Simulation summary

According to transition-state theory on optB88-vdW//r2SCAN+rVV10, the reaction O-H* + Ru(dmpd)2 → O-Ru(dmpd)* + Hdmpd (Ru(dmpd)2 = bis(2,4-dimethylpentadienyl)ruthenium) at a full inhibitor layer of (dimethylamino)trimethylsilane (bound by SiMe3(NMe2) + H* → SiC3H9* + C2H7N; 0.7 per nm²) on methylated amorphous SiO2 (a model of SiOCH), with 2.8 Si-CH3 and 1.4 OH per nm² (1.45 nm² cell, gas at 10 Pa) (remark: not checked against measurements; one patch of a glass that a learned potential made; the slab may have a lower form; with estimated vibrations) has an Arrhenius activation energy for reaction from the adsorbed state (250 °C) of 1.38 eV, a log10 of the surface reaction rate constant relative to the adsorbed state, k in s⁻¹, T = 250 °C of 0.6, a log k$_b$ (base 10, backward reaction, s⁻¹) at 250 °C of 7.0, a k$_B$ T² d ln k$_{des}$/dT for the gaseous product at 250 °C of 1.03 eV, a log10 of the desorption rate constant of the gaseous product in s⁻¹ at 250 °C of 10.0 and a log10 of the reactive uptake coefficient at 250 °C of -10.7.
According to ωB97M-V/SMD//B3LYP-D4, the aqueous cleavage of the Si-Si bond of SiF-Si across the dimer of a nine-atom cage cut from Si(100) and capped with H (a cluster model of silicon) by OH⁻ (3 further explicit waters, etchant at 1 mol/L, associative path) (remark: this method missed its lab check; the change with temperature is unreliable) has an overall free-energy barrier ΔG‡ (80 °C, largest climb from the reactants or any earlier minimum) of 48.1 kJ/mol and a log₁₀(k$_{TST}$/s⁻¹) per bond (80 °C, [etchant] = 1 M) of 5.8.
According to PBEsol ΔSCF on r2SCAN+rVV10 geometries, a Hf atom (bonded to 4 Br) of gaseous hafnium tetrabromide (HfBr4) (isolated-molecule calculation) (remark: its lab check passed, but lacked some of these elements; less sure for a transition metal in a compound) has a Hf 4f7/2 core-level shift with respect to Hf bound to 4 Cl atoms in gaseous HfCl$_4$ of -0.39 eV.
At the HSE level, the H–N complex ($\mathrm{H_{i}}$–$\mathrm{N_{O}}$) in corundum (alumina) (charge -1, spin 1/2, about C1 symmetry, nucleus: O with 4 Al at 1.85 to 1.94 Å and 1 H at 2.03 Å, 2.03 Å from the atom with the most spin) (remark: this charge is never the stable one) shows a l = 1 component of the spin population in the atom's PAW sphere of 0.041 electrons.
At the r2SCAN+rVV10 level, the etch step *Hf + *OH + HCl(g) + H2O(g) → *Hf-Cl + H2O(g) + H2O(g) (HCl turning OH into H2O, with H2O as the proton's relay) on amorphous HfO2 with 6.7 OH per nm² (1.19 nm² cell) (remark: not checked against measurements; one patch of a glass that a learned potential made) shows a co-adsorption energy of both molecules before reaction (negative if bound) of -1.22 eV, an E$_{rxn}$, isolated reactants to isolated products of -0.58 eV, an overall reaction energy at the most favorable site found, separated reactants to separated products of -0.69 eV, a reaction energy with products still adsorbed, relative to the separated reactants of -1.89 eV and a total desorption energy of both gaseous products of 1.32 eV.
According to ωB97M-V//ωB97X-D3(BJ), the gas-phase dissociative electron attachment e⁻ + HfEtCl3 → HfCl3 + C2H5⁻ (remark: not checked against measurements) has a thermochemical threshold at 0 K of 3.44 eV.
At the HSE06 ΔSCF on r2SCAN geometries level, a Ga atom (with a share of the trapped electrons; neighbours O at 1.81, 1.93 and 1.93 Å; nearest metal Ga at 2.52 Å; 1.5 Å from the defect) at an O vacancy (charge 0; the missing O was bonded to 2 Ga and 1 Zn; nearest metals Ga at 1.5 Å, Ga at 1.6 Å, Zn at 2.0 Å, Zn at 2.7 Å and Zn at 3.6 Å) in amorphous Ga-Zn oxide (Ga:Zn = 1:2) (remark: not checked against measurements; a learned potential made the glass) shows a Ga 2p binding energy relative to the average for gallium in the defect-free film of -0.11 eV.
At the PBE0-D3(BJ)//ωB97X-D3(BJ) level, an intermediate of the gas-phase ligand exchange NbCl5 + Al(N(CH3)2)3 → Nb(N(CH3)2)Cl4 + Al(N(CH3)2)2Cl (singlet, both breaking and forming bonds present) (remark: not checked against measurements) shows a relative enthalpy at 298 K (vs. separated reactants) of -140.8 kJ/mol.